{"formula": "orthorhombic BeSiN2", "sg": "Pna21", "xc": "r2SCAN+rVV10", "E_form [eV per atom]": -1.46}
{"formula": "TiV2C2", "sg": "R-3m, No. 166", "xc": "r²SCAN", "E_form [eV per atom]": -0.74}
{"formula": "ordered Sr0.5Ca0.5O", "sg": "R-3m, No. 166", "xc": "r²SCAN", "E_form [eV per atom]": -3.07}
{"formula": "Hf3FeN", "sg": "Cmcm", "xc": "r²SCAN", "E_form [eV per atom]": -0.87}
{"formula": "Ba2SrWO6", "sg": "C2/m, No. 12", "xc": "r2SCAN+rVV10", "E_form [eV per atom]": -3.06}
{"formula": "C12N2F10", "sg": "C2/c", "xc": "r2SCAN+rVV10", "E_form [eV per atom]": -0.68}
{"formula": "MgZn2Te3", "sg": "Cc", "xc": "vdW-DF3-opt2", "E_form [eV per atom]": -0.56}
{"formula": "Sr3MgZn7", "sg": "Cmcm, No. 63", "xc": "r²SCAN", "E_form [eV per atom]": -0.20}
{"formula": "AgCuAl2Se4", "sg": "I-42m", "xc": "r²SCAN", "E_form [eV per atom]": -0.71}
{"formula": "Hf7Se", "sg": "Fm-3m, No. 225", "xc": "r²SCAN", "E_form [eV per atom]": -0.04}
{"formula": "VBO4", "sg": "I-4, No. 82", "xc": "r²SCAN", "E_form [eV per atom]": -2.49}
{"formula": "Ba16Zn8OsW7O48", "sg": "Fm-3m", "xc": "r²SCAN", "E_form [eV per atom]": -2.63}
{"formula": "Ho3AsS2", "sg": "Immm, No. 71", "xc": "r2SCAN+rVV10", "E_form [eV per atom]": -2.18}
{"formula": "InSbO4", "sg": "Cmmm, No. 65", "xc": "r2SCAN+rVV10", "E_form [eV per atom]": -1.76}
{"formula": "Ti2B3", "sg": "Cmcm, No. 63", "xc": "r²SCAN", "E_form [eV per atom]": -1.03}
{"formula": "BaMg15Cd8Te8Se16", "sg": "P1, No. 1", "xc": "HSEsol", "E_form [eV per atom]": -1.10}
{"formula": "LuTaN2", "sg": "P6_3/mmc, No. 194", "xc": "r²SCAN", "E_form [eV per atom]": -1.70}
{"formula": "PdAl3", "sg": "P2_1/m, No. 11", "xc": "r²SCAN", "E_form [eV per atom]": -0.46}
{"formula": "PaSnSb", "sg": "I4/mmm, No. 139", "xc": "r²SCAN", "E_form [eV per atom]": -0.52}
{"formula": "CrPd6Te2", "sg": "I4mm", "xc": "r²SCAN", "E_form [eV per atom]": -0.27}
{"formula": "ScZn8In7P8S8", "sg": "R3m, No. 160", "xc": "B3LYP", "E_form [eV per atom]": -0.71}
{"formula": "DyNiAl2", "sg": "Cmcm", "xc": "r²SCAN", "E_form [eV per atom]": -0.69}
{"formula": "Mg16O15(O2)", "sg": "Pmmm, No. 47", "case": "spin-unpolarized", "xc": "r²SCAN", "E_form [eV per atom]": -2.79}
{"formula": "Mg3RhSn", "sg": "Cmcm, No. 63", "xc": "r²SCAN", "E_form [eV per atom]": -0.40}
{"formula": "Zr6Cu16Al7", "sg": "Fm-3m, No. 225", "xc": "r²SCAN", "E_form [eV per atom]": -0.39}
{"formula": "HgPt2S3", "sg": "R-3m, No. 166", "xc": "r2SCAN+rVV10", "E_form [eV per atom]": -0.38}
{"formula": "CdC2N2H10Cl4", "sg": "P2_1/c, No. 14", "xc": "r2SCAN+D4", "E_form [eV per atom]": -0.64}
{"formula": "ordered InAs0.25P0.75", "sg": "P-43m, No. 215", "xc": "r²SCAN", "E_form [eV per atom]": -0.38}
{"formula": "L12 TaCo3", "sg": "Pm-3m", "case": "no spin", "xc": "r²SCAN", "E_form [eV per atom]": -0.05}
{"formula": "cubic Er2Ge2O7", "xc": "HSE06", "E_form [eV per atom]": -2.74}
{"formula": "Mn5SiB2", "sg": "I4/mcm, No. 140", "xc": "r2SCAN+rVV10", "E_form [eV per atom]": -0.38}
{"formula": "Zn2Sn2SbP3", "sg": "C2", "xc": "r2SCAN+rVV10", "E_form [eV per atom]": -0.19}